First-principles data

r2SCAN+rVV10 predicts that Sn₃Hg₂S₈ [No. 12] has a normalized first moment of the occupied S 3p projected density of states about the VBM of -2.20 eV. r2SCAN+U predicts that Bi2FeF11 [Ibam] has a modulus of the Fe atomic spin moment with SO coupling of 3.99 Bohr magnetons.